Calculated properties

CdZnAgTi in P4mm by PET-OMAD-S (machine-learned potential) -> G_VRH 40.12 GPa, modulus of elasticity (Hill average) 106.5 GPa, elastic constant C11 143.2 GPa, elastic constant C12 81.65 GPa, elastic constant C13 87.20 GPa, elastic constant C33 129.6 GPa
LiGeP in R3m by DFT (PBEsol) -> G_VRH 27.31 GPa, modulus of elasticity (Hill average) 67.83 GPa, elastic constant C11 124.9 GPa, elastic constant C12 24.39 GPa, elastic constant C13 19.98 GPa
NaRhTe2 in P-3m1 by DFT (PBEsol) -> G_VRH 24.28 GPa, modulus of elasticity (Hill average) 62.14 GPa, elastic constant C11 106.1 GPa, elastic constant C12 37.25 GPa, elastic constant C13 30.95 GPa, elastic constant C33 48.01 GPa
Al2ZnAuLa in I-4m2 by PET-MAD-S 1.6 (machine-learned potential) -> G_VRH 37.97 GPa, modulus of elasticity (Hill average) 99.44 GPa, elastic constant C11 140.2 GPa, elastic constant C12 38.29 GPa, elastic constant C13 74.71 GPa, elastic constant C33 131.6 GPa
Zn3AuSc3Si2 in P-62m by PET-MAD-S 1.6 (machine-learned potential) -> G_VRH 60.81 GPa, modulus of elasticity (Hill average) 151.5 GPa, elastic constant C11 164.3 GPa, elastic constant C12 49.42 GPa, elastic constant C13 74.75 GPa, elastic constant C33 170.6 GPa
LuSc3N4 in P-6m2 by SevenNet-0 (machine-learned potential) -> G_VRH 67.82 GPa, modulus of elasticity (Hill average) 178.1 GPa, elastic constant C11 217.8 GPa, elastic constant C12 151.1 GPa, elastic constant C13 88.35 GPa, elastic constant C33 343.3 GPa
Al3Pt2W2Ti in P4mm by MACE-MPA-0 (machine-learned potential) -> G_VRH 33.49 GPa, modulus of elasticity (Hill average) 94.80 GPa, elastic constant C11 183.1 GPa, elastic constant C12 178.9 GPa, elastic constant C13 168.1 GPa, elastic constant C33 338.6 GPa
BiCuSr in P-6m2 by PET-OMat-S (machine-learned potential) -> G_VRH 23.65 GPa, modulus of elasticity (Hill average) 58.67 GPa, elastic constant C11 86.18 GPa, elastic constant C12 28.66 GPa, elastic constant C13 17.32 GPa, elastic constant C33 52.93 GPa
Cu2MoZr3 in P4/mmm by PET-OMat-S (machine-learned potential) -> G_VRH 33.37 GPa, modulus of elasticity (Hill average) 91.48 GPa, elastic constant C11 172.5 GPa, elastic constant C12 100.9 GPa, elastic constant C13 95.62 GPa, elastic constant C33 140.5 GPa
AlWMoTi3 in I4/mmm by EAM (force field) (remark: doubtful: it relaxed to a cell whose proportions differ from the given one's by over 8%) -> G_VRH 56.60 GPa, modulus of elasticity (Hill average) 150.0 GPa, maximum zone-centre vibrational frequency of the computational cell 286.1 cm-1, enthalpy of mixing ΔH_mix from the P4/mmm end members Ti3Mo2Al and Ti3W2Al 0.251 meV atom⁻¹, ν (Hill average) 0.325, polycrystalline longitudinal elastic wave velocity vl 5.447 km/s
lithium metatitanate in Imm2 by PET-MAD-S 1.6 (machine-learned potential) -> G_VRH 80.43 GPa, modulus of elasticity (Hill average) 195.2 GPa, ν (Hill average) 0.213, polycrystalline longitudinal elastic wave velocity vl 7.897 km/s, polycrystalline shear wave velocity 4.766 km/s, elastic Debye temperature θD 766.4 K
Au2V in I4/mmm by PET-OMat-S (machine-learned potential) (remark: not the ground state) -> G_VRH 38.53 GPa, modulus of elasticity (Hill average) 104.9 GPa, elastic constant C11 141.6 GPa, elastic constant C12 134.2 GPa, elastic constant C13 95.01 GPa, elastic constant C33 209.7 GPa
ordered Hg0.5Cd0.5S0.5Se0.5 in Pmm2 by DFT (PBEsol) -> G_VRH 15.23 GPa, modulus of elasticity (Hill average) 41.90 GPa, ν (Hill average) 0.375, polycrystalline longitudinal elastic wave velocity vl 3.412 km/s, polycrystalline shear wave velocity 1.524 km/s, elastic Debye temperature θD 171.0 K
MoW4Nb3 in P4/mmm by PET-OMat-S (machine-learned potential) -> G_VRH 78.85 GPa, modulus of elasticity (Hill average) 213.1 GPa, elastic constant C11 382.5 GPa, elastic constant C12 170.1 GPa, elastic constant C13 168.4 GPa, elastic constant C33 375.8 GPa
TiSi5C6 in P3m1 by DFT (PBEsol) -> G_VRH 108.0 GPa, modulus of elasticity (Hill average) 276.4 GPa, elastic constant C11 435.8 GPa, elastic constant C12 112.3 GPa, elastic constant C13 83.90 GPa
SrNaP in F-43m by DFT (PBEsol) -> G_VRH 19.45 GPa, modulus of elasticity (Hill average) 49.18 GPa, elastic constant C11 68.86 GPa, elastic constant C12 17.70 GPa, elastic constant C44 16.18 GPa